Compound; Space group; System; Method; Remark; Result
rhombohedral PdPt3Se8; R-3m, No. 166; holes; HSE06+SOC; -; "Seebeck coefficient (1e+18 cm⁻³ doping, 600 K) -68 μV/K; Seebeck coefficient (1e+19 cm⁻³ doping, 600 K) -45 μV/K; Seebeck coefficient (1e+20 cm⁻³ doping, 600 K) 126 μV/K; Seebeck coefficient (1e+21 cm⁻³ doping, 600 K) 64 μV/K"
C2H2N8O3Pb; C2/c; holes; HSE06+SOC; -; "Seebeck coefficient (1e+18 cm⁻³ doping, 600 K) 769 μV/K; Seebeck coefficient (1e+19 cm⁻³ doping, 600 K) 570 μV/K; Seebeck coefficient (1e+20 cm⁻³ doping, 600 K) 371 μV/K; Seebeck coefficient (1e+21 cm⁻³ doping, 600 K) 169 μV/K"
monoclinic pentasodium triphosphate; C2/c, No. 15; holes; r²SCAN+SOC; The holes are so heavy that they may hop rather than move in bands, which the calculation assumes; "Seebeck coefficient (1e+18 cm⁻³ doping, 600 K) 842 μV/K; Seebeck coefficient (1e+19 cm⁻³ doping, 600 K) 644 μV/K; Seebeck coefficient (1e+20 cm⁻³ doping, 600 K) 445 μV/K; Seebeck coefficient (1e+21 cm⁻³ doping, 600 K) 244 μV/K"
triclinic ZnGaAlTe2Se2; P1, No. 1; electrons; r²SCAN+SOC; -; "Seebeck coefficient (1e+18 cm⁻³ doping, 600 K) -526 μV/K; Seebeck coefficient (1e+19 cm⁻³ doping, 600 K) -332 μV/K; Seebeck coefficient (1e+20 cm⁻³ doping, 600 K) -173 μV/K; Seebeck coefficient (1e+21 cm⁻³ doping, 600 K) -75 μV/K"
monoclinic AgAs2; P2_1/c, No. 14; holes; r²SCAN+SOC; The undoped crystal's own electrons and holes change the coefficient by 10 μV/K or more up to 10¹⁸ per cm³ at 600 K and up to 10¹⁹ at 900 K, and the second set's often at heavier doping and lower temperature too. Those values, of which some even have their sign reversed, hang on the gap, and on giving electrons and holes the same relaxation time. r2SCAN usually makes a gap too narrow. HSE06 gives these bands a gap of 0.95 eV; "Seebeck coefficient (1e+18 cm⁻³ doping, 600 K) 498 μV/K; Seebeck coefficient (1e+19 cm⁻³ doping, 600 K) 409 μV/K; Seebeck coefficient (1e+20 cm⁻³ doping, 600 K) 240 μV/K; Seebeck coefficient (1e+21 cm⁻³ doping, 600 K) 99 μV/K"
monoclinic rubidium pentahydrogen bis(phosphate); C2/c, No. 15; holes; r²SCAN+SOC; The holes are so heavy that they may hop rather than move in bands, which the calculation assumes; "Seebeck coefficient (1e+18 cm⁻³ doping, 600 K) 864 μV/K; Seebeck coefficient (1e+19 cm⁻³ doping, 600 K) 666 μV/K; Seebeck coefficient (1e+20 cm⁻³ doping, 600 K) 468 μV/K; Seebeck coefficient (1e+21 cm⁻³ doping, 600 K) 269 μV/K"
tetragonal cadmium diphosphide; I4_122, No. 98; electrons; r²SCAN+SOC; The undoped crystal's own electrons and holes change the coefficient by 10 μV/K or more up to 10¹⁸ per cm³ at 900 K, and the second set's often at heavier doping and lower temperature too. Those values hang on the gap, and on giving electrons and holes the same relaxation time. r2SCAN usually makes a gap too narrow. HSE06 gives these bands a gap of 1.36 eV; "Seebeck coefficient (1e+18 cm⁻³ doping, 600 K) -494 μV/K; Seebeck coefficient (1e+19 cm⁻³ doping, 600 K) -299 μV/K; Seebeck coefficient (1e+20 cm⁻³ doping, 600 K) -127 μV/K"
tetragonal barium hydride iodide; P4/nmm, No. 129; electrons; r²SCAN+SOC; -; "Seebeck coefficient (1e+18 cm⁻³ doping, 600 K) -496 μV/K; Seebeck coefficient (1e+19 cm⁻³ doping, 600 K) -301 μV/K; Seebeck coefficient (1e+20 cm⁻³ doping, 600 K) -127 μV/K"
triclinic ZnTaO3; P-1, No. 2; holes; r²SCAN+SOC; -; "Seebeck coefficient (1e+18 cm⁻³ doping, 600 K) 661 μV/K; Seebeck coefficient (1e+19 cm⁻³ doping, 600 K) 463 μV/K; Seebeck coefficient (1e+20 cm⁻³ doping, 600 K) 267 μV/K; Seebeck coefficient (1e+21 cm⁻³ doping, 600 K) 102 μV/K"
Mg2ZnF6; Pnnm; holes; HSE06+SOC; The holes are so heavy that they may hop rather than move in bands, which the calculation assumes; "Seebeck coefficient (1e+18 cm⁻³ doping, 600 K) 837 μV/K; Seebeck coefficient (1e+19 cm⁻³ doping, 600 K) 638 μV/K; Seebeck coefficient (1e+20 cm⁻³ doping, 600 K) 440 μV/K; Seebeck coefficient (1e+21 cm⁻³ doping, 600 K) 239 μV/K"
tetragonal Mg3AsN; P4/mbm, No. 127; electrons; HSE06+SOC; -; "Seebeck coefficient (1e+18 cm⁻³ doping, 600 K) -574 μV/K; Seebeck coefficient (1e+19 cm⁻³ doping, 600 K) -378 μV/K; Seebeck coefficient (1e+20 cm⁻³ doping, 600 K) -195 μV/K; Seebeck coefficient (1e+21 cm⁻³ doping, 600 K) -66 μV/K"
orthorhombic Mg3CdO4; Pmmm, No. 47; holes; r²SCAN+SOC; -; "Seebeck coefficient (1e+18 cm⁻³ doping, 600 K) 681 μV/K; Seebeck coefficient (1e+19 cm⁻³ doping, 600 K) 483 μV/K; Seebeck coefficient (1e+20 cm⁻³ doping, 600 K) 286 μV/K; Seebeck coefficient (1e+21 cm⁻³ doping, 600 K) 111 μV/K"
rhombohedral HfZr3S8; R-3m, No. 166; holes; r²SCAN+SOC; The undoped crystal's own electrons and holes change the coefficient by 10 μV/K or more up to 10¹⁸ per cm³ at 900 K, and the second set's often at heavier doping and lower temperature too. Those values hang on the gap, and on giving electrons and holes the same relaxation time. r2SCAN usually makes a gap too narrow. HSE06 gives these bands a gap of 1.60 eV; "Seebeck coefficient (1e+18 cm⁻³ doping, 600 K) 680 μV/K; Seebeck coefficient (1e+19 cm⁻³ doping, 600 K) 482 μV/K; Seebeck coefficient (1e+20 cm⁻³ doping, 600 K) 285 μV/K; Seebeck coefficient (1e+21 cm⁻³ doping, 600 K) 110 μV/K"
γ-lithium metaborate; -; holes; HSE06+SOC; -; "Seebeck coefficient (1e+18 cm⁻³ doping, 600 K) 803 μV/K; Seebeck coefficient (1e+19 cm⁻³ doping, 600 K) 604 μV/K; Seebeck coefficient (1e+20 cm⁻³ doping, 600 K) 408 μV/K; Seebeck coefficient (1e+21 cm⁻³ doping, 600 K) 223 μV/K"
hexagonal tripotassium arsenide; P6_3/mmc, No. 194; holes; r²SCAN+SOC; "The undoped crystal's own electrons and holes change the coefficient by 10 μV/K or more up to 10¹⁹ per cm³ at 600 K and up to 10²⁰ at 900 K, and the second set's often at heavier doping and lower temperature too. Those values, of which some even have their sign reversed, hang on the gap, and on giving electrons and holes the same relaxation time. r2SCAN usually makes a gap too narrow. HSE06 gives these bands a gap of 0.71 eV; The holes are so heavy that they may hop rather than move in bands, which the calculation assumes"; "Seebeck coefficient (1e+18 cm⁻³ doping, 600 K) -329 μV/K; Seebeck coefficient (1e+19 cm⁻³ doping, 600 K) 424 μV/K; Seebeck coefficient (1e+20 cm⁻³ doping, 600 K) 452 μV/K; Seebeck coefficient (1e+21 cm⁻³ doping, 600 K) 255 μV/K"
tetragonal Zn3P2S8; P-4n2, No. 118; holes; HSE06+SOC; -; "Seebeck coefficient (1e+18 cm⁻³ doping, 600 K) 637 μV/K; Seebeck coefficient (1e+19 cm⁻³ doping, 600 K) 440 μV/K; Seebeck coefficient (1e+20 cm⁻³ doping, 600 K) 253 μV/K; Seebeck coefficient (1e+21 cm⁻³ doping, 600 K) 110 μV/K"